DFT (r2SCAN) gives orthorhombic Ni₈SiP₂ [Immm] an ωp of 3.26 eV, a √⟨v_F²⟩ of 2.84 ×10⁵ m/s, a λ × ρ0 of 14.6 ×10⁻¹⁶ Ω m², a plasma frequency along the direction where it is lowest of 2.62 eV, a highest plasma frequency ωp in any direction of 3.99 eV and a resistivity scaling figure of merit ρλ for the best axis of 10.3 ×10⁻¹⁶ Ω m².

DFT (r2SCAN) predicts that K3NaMg2Pb2 [Pm] has a Mg NQCC (absolute value) of 17.6 MHz and a highest ν_NQR(Mg) of 5.29 MHz.

r2SCAN+rVV10 gives rhombohedral CrTi₃S₈ [R3̄m] a first-neighbor distance r(Cr–S) of 2.39 angstrom and a first-neighbor distance r(Ti–S) of 2.41 angstrom.

DFT (r2SCAN) predicts that Ag2HgGeSeS3 [Cm] has a shear elastic modulus of 15.4 GPa, a Young modulus of 42.0 GPa, a Poisson ratio (ν) of 0.37, a density ρ of 5.77 g cm⁻³, a bulk modulus B of 52.2 GPa and a universal anisotropy index A^U of 0.84.

hybrid DFT (HSE06) gives monoclinic Rh₆Ir₂Pt [C2/m] a calculated bandgap energy of 0.00 eV.

r2SCAN+U gives triclinic Sr₃Co₂RuO₉ [P1] a Vzz(Ru) of 0.98 ×10²¹ V/m², a Ru-site field-gradient asymmetry parameter of 0.43, a Ru NQCC (absolute value) of 10.9 MHz and a highest ν_NQR(Ru) of 3.16 MHz.

DFT (r2SCAN) predicts that orthorhombic Sc₅Si₂Sb₂ [Cmce] has a R at λ = 450 nm of 42 %, a R at λ = 550 nm of 43 %, a R at λ = 633 nm of 47 % and a R at λ = 650 nm of 48 %.

DFT (r2SCAN) predicts that hexagonal Sc₂Pd [P6̄2m] has an average Bader charge of Sc of 1.42 e and an average Bader charge of Pd of -2.83 e.

DFT (r2SCAN) gives Sr3Ag8 [Immm] an unscreened free-carrier plasma energy ħω_p of 4.55 eV, a minimum unscreened ħω_p over polarizations of 3.81 eV, a position of the lowest plasmon resonance of 3.98 eV, a width of the transparent window on the high-energy side of the plasmon of 0.00 eV, a plasmonic quality factor −ε1/ε2 at 633 nm of 1.1 and an αs (opaque sample) of 30 %.

hybrid DFT (HSE06) predicts that triclinic AgCo(SO₄)₂ [P1̄] has a calculated bandgap energy of 2.13 eV.

r2SCAN+rVV10 gives tetragonal BaMgSb₂ [I4/mmm] a σ_abs/V for a small spherical nanoparticle in water at λ = 400–700 nm of 8.5 μm²/μm³ and a σ_abs/V for a small spherical nanoparticle in water at λ = 700–1350 nm of 16 μm²/μm³.

DFT (r2SCAN) predicts that hexagonal CaRhAs [P6̄2m] has an interband imaginary permittivity ε″ at 3 eV of 6.5 and an interband imaginary permittivity ε″ at 5 eV of 7.7.

r2SCAN+rVV10 shifted to the HSE06 gap predicts that monoclinic ClO₂F [Cc] has a direct absorption onset at α = 1 μm⁻¹ of 5.28 eV, a calculated offset of the absorption onset above the band gap of 0.00 eV, a direct absorption onset at α = 10 μm⁻¹ of 5.48 eV, a 589 nm absorption coefficient due to k-conserving transitions of 0.00 per μm and a theoretical maximum power conversion efficiency of a 0.5 μm thick solar cell from direct absorption of 0.0 %.

DFT (r2SCAN) predicts that tetragonal Ti₂NiIr₉ [P4/mmm] has a cell volume per atom of 14.0 Å³ per atom.

DFT (r2SCAN) gives tetragonal Ba₂Pd₃ZnGe₄ [P4̄m2] a first-neighbor distance r(Pd–Ge) of 2.57 angstrom, a first-neighbor distance r(Zn–Ge) of 2.61 angstrom and a first-neighbor distance r(Ba–Ge) of 3.44 angstrom.

DFT (r2SCAN) predicts that orthorhombic CrMnAlB₂ [Amm2] has a Cr 3d partial density of states at the Fermi level per eV per Cr atom of 0.79, a Mn 3d partial density of states at the Fermi level per eV per Mn atom of 0.80, an Al 3p partial density of states at the Fermi level per eV per Al atom of 0.11 and a B 2p partial density of states at the Fermi level per eV per B atom of 0.078.

r2SCAN+rVV10 gives tetragonal Ba₈P₅H [I4̄] a valence-band separation Ev1 − Ev2 of 0.00 eV.

DFT (r2SCAN) gives tetragonal ScZr₂Mn [I4/mmm] an average Bader charge of Sc of 1.06 e, an average Bader charge of Zr of 0.04 e and an average Bader charge of Mn of -1.15 e.

DFT (r2SCAN) predicts that orthorhombic Ni₂IrCu [Cmmm] has a stiffness matrix element C11 of 383 GPa, a stiffness matrix element C12 of 191 GPa, a stiffness matrix element C13 of 123 GPa, a stiffness matrix element C22 of 315 GPa, a stiffness matrix element C23 of 200 GPa and a stiffness matrix element C33 of 436 GPa.

DFT (r2SCAN) predicts that tetragonal Sr₂NiGa₃Ge₄ [P4̄m2] has an interband imaginary permittivity ε″ at 3 eV of 17 and an interband imaginary permittivity ε″ at 5 eV of 7.8.

DFT (r2SCAN) gives tetragonal ordered CaRuSn₀.₅Si₀.₅ [P4mm] a Vzz(Si) of 3.21 ×10²¹ V/m² and a Si-site field-gradient asymmetry parameter of 0.00.

r2SCAN+rVV10 shifted to the HSE06 gap predicts that triclinic C₇H₁₁N₃O₂S [P1̄] has a direct absorption onset at α = 1 μm⁻¹ of 3.39 eV, a calculated offset of the absorption onset above the band gap of 0.15 eV, a direct absorption onset at α = 10 μm⁻¹ of 3.45 eV, a 589 nm absorption coefficient due to k-conserving transitions of 0.00 per μm and a theoretical maximum power conversion efficiency of a 0.5 μm thick solar cell from direct absorption of 1.8 %.

r2SCAN+rVV10 predicts that Cs2Rb3CuSb2 [R-3m] has an electron density-of-states effective mass of 0.23 m_0, a Nc at 300 K of 2.8e+18 cm⁻³, an energy offset of the second conduction band from the first of 0.57 eV, a hole effective mass of 2.4 m_0, a DOS effective mass m*_DOS (holes) of 5.8 m_0 and an effective density of states in the valence band at 300 K of 3.5e+20 cm⁻³.

DFT (r2SCAN) gives hexagonal ErNi₂Al₃ [P6/mmm] an interband imaginary permittivity ε″ at 0.5 eV of 84, an interband imaginary permittivity ε″ at 0.75 eV of 60, an interband imaginary permittivity ε″ at 1 eV of 36, an interband imaginary permittivity ε″ at 1.25 eV of 22, an interband imaginary permittivity ε″ at 1.5 eV of 14 and an interband imaginary permittivity ε″ at 2 eV of 13.